## the reaction HfCpCl3* → HfCl3* + (Cp)* on Hf/N-terminated HfN(100)
rev-vdW-DF2 results
remark: DFT didn't follow the whole path
Hf-C distance in the transition state (breaking bond): 2.35 Å
magnitude of the transition state's imaginary frequency (rigid slab): 52 cm-1
net Bader charge on the adsorbate in the transition state: -1.01 e
zero-point correction to the forward barrier: -0.07 eV